Simulation summary

gas-phase ligand exchange BCl3 + Al(N(CH3)2)3 → BCl2N(CH3)2 + Al(N(CH3)2)2Cl by ωB97X-D3(BJ) -> entropy of the singlet transition state for step 2 of 2 relative to the separated reactants at 298 K and 1 bar -193.9 J/(mol K), change in zero-point energy from the free reactants to the transition state of step 2 of 2 on the singlet surface 9.2 kJ/mol
melt-quenched amorphous InGaZnO4 (quench rate 3 K/ps), O atom (bonded to 2 In, 1 Ga and 1 Zn; 2.77 Å from the defect) at interstitial H (charge -1; as H on metal; nearest metals In at 1.7 Å, Zn at 2.5 Å, Ga at 2.7 Å, Ga at 2.7 Å and Ga at 3.6 Å) by r2SCAN (remark: not checked against measurements; a learned potential made the glass; usually not the lowest form at this charge; includes a lasting rearrangement of the glass; without the cell's charged background, about 0.2 eV higher per unit of positive charge; with the core hole its sign may differ) -> initial-state O 1s binding energy relative to the average for oxygen in the defect-free film 0.06 eV, initial-state ΔBE(O 1s) vs. the same atom without the defect 0.23 eV
amorphous In-Ga-Zn oxide (In:Ga:Zn = 1:3:2), O atom (bonded to 3 In and 1 Ga; 3.92 Å from the defect) at an O vacancy (charge 0; the missing O was bonded to 1 In and 3 Ga; nearest metals Ga at 1.4 Å, Ga at 1.5 Å, Ga at 2.4 Å, In at 2.4 Å and Ga at 3.2 Å) by HSE06 on r²SCAN geometries (remark: such values missed their lab check; a learned potential made the glass) -> C_Q (e²qQ/h) of ¹⁷O 2.99 MHz
the gas-phase reaction AlH2(iPr-amd) → AlH2(CH3) + CH3CH(CH3)NCNCH(CH3)CH3, iPr-amd: N,N'-diisopropylacetamidinate by transition-state theory on r²SCAN-D4//PBE0-D3(BJ) with Lindemann falloff (remark: the same calculation in ωB97M-V missed its lab check on main-group rates; the saddle lies below the separated products; a bond opens before this saddle, over an unknown barrier) -> log10(k_max / s⁻¹) at 300 °C in 100 Pa N2, with k_max an upper bound on the rate constant -7.5
bare Ru(0001), C atom (bonded to H and 2 C; one of 2 alike) of intact adsorbed aniline, coverage 0.99 per nm² by RPBE ΔSCF on r²SCAN+rVV10 geometries (remark: not checked against measurements) -> C 1s core-level shift relative to C bonded to H and 2 C in gas-phase aniline (heavy-atom neighbors at 1.39 and 1.39 Å), with the work function of the adsorbate-free surface added -0.46 eV
the reaction RhCl* + H* → Rh* + HCl* on Si-terminated MnP-type RhSi(011) (axes b < a < c) by RPBE//rev-vdW-DF2 -> transition-state energy relative to the separately adsorbed reactants 1.24 eV
4H-SiC (P63mc), P on Si's site next to interstitial C, 4H polytype, charge -1, C1 but nearly Cs symmetry, atom: the defect's P, with 4 C as neighbours by r2SCAN -> highest local vibrational mode (LVM) frequency with only this atom allowed to move 664 cm^-1, Einstein wavenumber along the intermediate principal axis (all other atoms fixed) 501 cm^-1, lowest principal Einstein frequency of the atom with the rest of the lattice held fixed 491 cm^-1
OH/H-terminated Ge(100)-(2×1) (one of each per dimer, all OH on the same side of the dimer row), band of the Ge-H stretch of GeH bonded to three Ge (one mode per cell) at the reacting site after the step O-H* + MoO2Cl2 → O-MoO2Cl* + HCl, 1.3 nm² supercell by r²SCAN+rVV10 (remark: the product may have lower forms) -> vibrational frequency in the harmonic approximation 2096 cm^-1, Morse estimate of the anharmonic vibrational wave number 2017 cm^-1, harmonic band position after H → D exchange 1493 cm^-1
CF4 on NH-terminated TiN(111), with 1 ML NH in the next-layer N sites, coverage 1.08 × 10¹⁴ cm⁻², molecular state by r²SCAN+rVV10 (remark: an idealized termination) -> surface distortion energy 0.00 eV, E(adsorbate in adsorbed geometry) − E(relaxed free adsorbate) 0.00 eV, E_int between the deformed adsorbate and surface -0.20 eV, E_ads,nl (nonlocal dispersion part of the adsorption energy) -0.16 eV, change in vibrational zero-point energy (ZPE) due to adsorption 0.01 eV, ω_max of the adsorbate (harmonic) 1240 cm^-1
MoO(OH)Br2 adsorbate on the silicon-terminated (112) face of tetragonal-phase MoSi2 by rev-vdW-DF2 (remark: the surface itself rearranges) -> net Bader charge of the adsorbate -2.39 e, adsorption-induced work function change at a coverage of one adsorbate per 1.24 nm² 0.44 eV, ω_max of the adsorbate (harmonic) 3352 cm^-1
the gas-phase dissociative ionization e⁻ + AcOnBu → CH3CH2CH2CHOC(O)CH3⁺ + H + 2 e⁻, parent molecule: butyl acetate by ωB97M-V//ωB97X-D3(BJ) -> thermodynamic threshold (T = 0 K) 10.55 eV
rutile germania (P42/mnm), hydrogen–gallium defect pair (H(i)–Ga(Ge)), charge 0, C1 symmetry, local vibrational mode: the highest of 3, mainly a stretch of O-H by RPBE at r²SCAN's lattice -> vibrational frequency in the harmonic approximation 3239 cm^-1